First-principles data

[HSE06] SrTa₂O₆ [C2/m], +0.5% equibiaxial strain in (100): calculated smallest direct gap = 5.729 eV, hole mass (harmonic mean over directions) = 1.251 m_e, energy relative to the unstrained cell = 0.367 meV/atom, mean in-plane stress, positive in tension = 0.999 GPa [observed: unstrained SrTa2O6 (orthorhombic, Pnma): band gap = 4.4 eV]
[TASK] Sc2Se2S [R3m]: calculated smallest direct gap = 2.761 eV
[HSE06+D3(BJ)] Sn₄TeS₇ [P3m1], -1.5% equibiaxial strain in (0001): calculated smallest direct gap = 1.454 eV, hole mass (harmonic mean over directions) = 0.489 m_e
[revM11] PbCd₂STe₂ [Imm2]: calculated smallest direct gap = 6.022 eV